C dangling bond (backed by three Si, a C adatom over a second-layer C) with N in place of the C near the interface of SiO2 on the polar faces of 4H-SiC, 0.4 Å into the amorphous SiO2 from interface 1, the Si face, (0001), of 4H-SiC against SiO2; HISS (remark: one site in one model; includes a wider rearrangement of the stack; not checked against measurements); passivation reaction energy (negative if exothermic) exchanging atoms with N2 molecules and graphite (Fermi level at mid-gap of 4H-SiC): -0.39 eV